DFT results

ZnO (space group Pnma), (001) surface, 5.2 Å film / HSEsol / electron affinity 3.20 eV; vs experimental value: ZnO (P63mc): electron affinity 4.2 eV
Mg2ScCu (space group P4mm) / DFT (PBEsol) / single-crystal elastic constant C33 68.75 GPa / single-crystal elastic constant C44 47.41 GPa / Poisson's ratio (Voigt–Reuss–Hill average) 0.244
LaPbO2Cl (space group P21/m), (0 0 1)-oriented surface, 15.8-Å-thick slab / HSE12 / ionization potential 5.95 eV
Pb2SnSSe2 (space group Imm2), (1 0 0)-oriented surface, 4.2-Å-thick slab / PET-MAD-S 1.6 (machine-learned potential) / surface energy 0.19 J/m2
Fe2ZrSi2 (space group I4/mmm), (1 0 0)-oriented surface, 3.8-Å-thick slab / MACE-MPA-0 (machine-learned potential) / surface energy 2.18 J/m2
Mg8In3 (space group C2/m) / DFT (PBEsol) / density of states within about 0.4 eV of the Fermi energy 0.409 states/eV per atom
Rh3Ga, thin film exposing the (111) face, ca. 13 Å thick, outermost gallium exchanged for aluminum / hybrid DFT (HSE06) / density of states within about 0.2 eV of the Fermi energy 0.624 states/eV per atom
Rh3NiGa2 (space group P4/mmm), (1 1 0)-oriented surface, 4.2-Å-thick slab / hybrid DFT (HSE06) / spin polarisation near the Fermi level -24.57 % / largest atomic spin magnetic moment 1.375 Bohr magnetons